[ωB97M-V//r2SCAN+rVV10] α-AlF3(01-12) with one added AlF3 unit, ligand transfer F* + SiBr4 → Br* + SiFBr3, which hands Br to the added Al atom (originally bonded to 5 F), 1.92 nm² cell (remark: not checked against measurements; the product has a lower form): reaction energy (from the separated reactants to the separated products) = 0.17 eV, desorption energy of the gaseous product = 0.67 eV
[ωB97M-V//ωB97X-D3(BJ)] gas-phase ion-pair formation e⁻ + Ir(EtCp)(cod) → Ir(EtCp)⁻ + cod⁺ + e⁻, cod: 1,5-cyclooctadiene (remark: not checked against measurements): thermochemical threshold energy at 0 K = 12.67 eV